Computed values

Within DFT-PBE, ordered Mg₀.₂₅Zn₀.₇₅O [Cm, #8] (-3% biaxial strain parallel to (100)) is found to have a conduction-band effective mass of 0.21 m₀. Within DFT (LDA), ClLiPY [R3m, #160] is found to have a conduction-band effective mass of 0.76 m₀. PbTiO2Se [P4mm] was studied in AM05 (remark: doubtful), where its conduction-band effective mass equals 0.80 m₀. CO₆Si₂ [C222, #21] (under 5 GPa pressure) was studied in DFT-PBEsol, where its conduction-band effective mass equals 0.55 m₀. Within DFT-r2SCAN, CdMg₅Te₆ [C2, #5] (uniaxial strain ∥ [010]: -1%) is found to have a conduction-band effective mass of 0.40 m₀. Within PBE+D3(BJ), a two-dimensional (2D) nanosheet of GeS₂Se₂Sn (in-plane εxx = εyy = +1.2%) is found to have a conduction-band effective mass of 0.33 m₀. Ga₃NP₂ [Cmc2₁, #36] was studied in GLLB-SC, where its conduction-band effective mass equals 0.37 m₀. Within DFT-PBE, GeHf₂O₆Pb [P4/mmm, #123] (remark: doubtful) is found to have a conduction-band effective mass of 0.28 m₀. TiSiC2 [P3m1] was studied in optB88-vdW (remark: doubtful), where its conduction-band effective mass equals 1.10 m₀. silver perrhenate [I4₁/a, #88] was studied in WC, where its conduction-band effective mass equals 0.99 m₀. O₈Si₃Ti [R3m, #160] (uniaxial strain ∥ [11̄00]: -4.5%) was studied in DFT-PBEsol (remark: doubtful), where its conduction-band effective mass equals 5.80 m₀. ordered Sc₀.₂₅Al₀.₇₅N [Cm, #8] (at the lattice parameters of GaAl₃N₄) was studied in DFT-r2SCAN, where its conduction-band effective mass equals 1.10 m₀. Within DFT-PBE, Hf₂KO₆Sc [P4/mmm, #123] (remark: doubtful) is found to have a conduction-band effective mass of 0.96 m₀. Within PW91, LaScO3 [C2/m] is found to have a conduction-band effective mass of 1.08 m₀. Within DFT-PBE, GaIn₂O₆Sc [R3, #146] (+1.5% biaxial strain parallel to (0001)) is found to have a conduction-band effective mass of 0.26 m₀. Within DFT-r2SCAN, AuCrS₂ [R3̄m, #166] is found to have a conduction-band effective mass of 0.55 m₀.